According to RPBE//rev-vdW-DF2, the reaction AlF* → Al* + F* on Mo(111) (remark: this method puts whole depositions too far uphill) has a reaction energy (each species adsorbed separately) of 0.05 eV. At the transition-state theory on rev-vdW-DF2 on r2SCAN+rVV10 geometries level, one N2 molecule in Si2N2O (amorphous) (remark: not checked against measurements; a learned potential made the glass; for the intact gas, which may also react with the glass; uncertain by an order of magnitude or more; a real film may be far more permeable) shows a log10 of the permeability in mol/(m s Pa) (dilute gas, 25 °C, median over 5 cells) of -88.3, a log10 of the permeability in mol/(m s Pa) (dilute gas, 200 °C, median over 5 cells) of -61.4, a log10 of the permeability in mol/(m s Pa) (dilute gas, 400 °C, median over 5 cells) of -47.7 and a log10 of the permeability in mol/(m s Pa) (dilute gas, 900 °C, median over 5 cells) of -33.7. According to r2SCAN+rVV10, one W atom on free-standing monolayer h-BN with a single B vacancy, at 6% biaxial tension (where it lands, in a periodic sheet of 71 atoms) has a highest filled level relative to the vacuum (on the atom's side) of -4.02 eV and a lowest empty level relative to the vacuum (on the atom's side) of -2.14 eV. At the r2SCAN with HSE06 band edges level, a phosphorus interstitial defect in 4H-silicon carbide in P63mc (remark: a lower state may be missing; an unsure finite-size correction; the host's gap may be too narrow) shows a transition level above valence band (+3/+1) of 1.09 eV and a transition level below conduction band (+3/+1) of 2.04 eV. At the PBEsol level, hydrogen at the coincidence-lattice interface of molybdenum (110) with the nitrogen-terminated (0001) face of WC-type TaN (one solute atom per 1.05 nm², matched at 15:14 surface cells, rotated by 0.4°, TaN strained by 1.4% and -0.7%) (remark: the same calculation in r2SCAN missed its lab check; an idealized interface, with no sites tried inside the TaN; the fracture surfaces are metastable) shows a Rice-Wang change in the work of separation per solute atom (negative if embrittling) (solute on the TaN fracture surface) of -0.94 eV. At the rev-vdW-DF2 level, the surface reaction CH3C(C)C(CH2)CH3* + O* ⟶ CH3C(C)C(CH)CH3* + OH* on the Ru(0001) slab (remark: not checked against measurements) shows a reaction energy (each species adsorbed separately) of 0.17 eV. According to HSE06 on r2SCAN geometries, a Zn atom (bonded to 4 O; 3.97 Å from the defect) at an O vacancy holding one H (charge +1; as H on metal; the missing O was bonded to 4 Zn; nearest metals Zn at 1.7 Å, Zn at 2.1 Å, Zn at 2.7 Å, Zn at 2.7 Å and Ga at 3.2 Å) in amorphous Ga-Zn oxide (Ga:Zn = 1:5) (remark: such values missed their lab check; a learned potential made the glass) has a quadrupole coupling C_Q of ⁶⁷Zn of -29.2 MHz. At the rev-vdW-DF2 level, Ti3Si in P42/n shows a volume of 16 Å³ per atom.